Computed values

At the r²SCAN+rVV10 level, Ba<sub>2</sub>ZrPbO<sub>6</sub> in Fm-3m (-1% biaxial strain in the (001) plane) (remark: doubtful) shows a hole effective mass (harmonic mean over directions) of 1.252 mₑ. At the PBE level, CdZnTe<sub>2</sub> in R3m (+2% uniaxial strain along [11-20]) shows a hole effective mass (harmonic mean over directions) of 0.154 mₑ, a strain energy of 1.630 meV per atom and a uniaxial stress (tension positive) of 0.855 GPa. At the PBE level, SrCaTi<sub>2</sub>O<sub>6</sub> in I-42m (remark: doubtful) shows a hole effective mass (harmonic mean over directions) of 1.975 mₑ. At the r2SCAN level, InAlGa2O6 in Cm shows a hole effective mass (harmonic mean over directions) of 1.524 mₑ. According to PBE, t-zirconium dioxide (-4.5% biaxial strain in the (100) plane) (remark: doubtful) has a hole effective mass (harmonic mean over directions) of 1.286 mₑ. According to r2SCAN, HgZnS<sub>2</sub> in Cm (-0.8% biaxial strain in the (001) plane) has a hole effective mass (harmonic mean over directions) of 0.273 mₑ, a strain energy of 0.792 meV per atom and a ⟨σ<sub>∥</sub>⟩ (tension positive) of -0.666 GPa. At the LAK level, laffittite (AgHgAsS<sub>3</sub>) shows a hole effective mass (harmonic mean over directions) of 1.054 mₑ. According to optB86b-vdW, rhombohedral sodium niobate in R3c (-1.5% uniaxial strain along [0001]) (remark: doubtful) has a hole effective mass (harmonic mean over directions) of 3.106 mₑ. According to RPBE, Al<sub>5</sub>InN<sub>6</sub> in P31m has a hole effective mass (harmonic mean over directions) of 0.669 mₑ. According to LDA, GaAl<sub>5</sub>P<sub>5</sub>Sb in Cm (remark: doubtful) has a hole effective mass (harmonic mean over directions) of 0.302 mₑ. At the GLLB-SC level, rocksalt quicklime in Fm-3m shows a hole effective mass (harmonic mean over directions) of 1.136 mₑ. At the PBE+D3 level, Sn3SiC4 in P-43m (-1.6% biaxial strain in the (001) plane) shows a hole effective mass (harmonic mean over directions) of 0.505 mₑ, a strain energy of 6.286 meV per atom and a ⟨σ<sub>∥</sub>⟩ (tension positive) of -4.371 GPa. At the LDA level, Be<sub>4</sub>I<sub>5</sub>Br<sub>3</sub> in P1 (at 1 GPa) (remark: doubtful) shows a hole effective mass (harmonic mean over directions) of 2.224 mₑ. At the PBEsol level, Lu<sub>2</sub>YSc<sub>3</sub>O<sub>9</sub> in P3m1 (+3% biaxial strain in the (0001) plane) shows a hole effective mass (harmonic mean over directions) of 0.959 mₑ, a strain energy of 17.96 meV per atom and a ⟨σ<sub>∥</sub>⟩ (tension positive) of 7.961 GPa. At the PBEsol+D3(BJ) level, Sn2CSiO8 in C2 (remark: doubtful) shows a hole effective mass (harmonic mean over directions) of 5.971 mₑ. According to optB88-vdW, HfGe<sub>2</sub>TiO<sub>8</sub> in Pmm2 (+3% uniaxial strain along [010]) (remark: doubtful) has a hole effective mass (harmonic mean over directions) of 3.168 mₑ.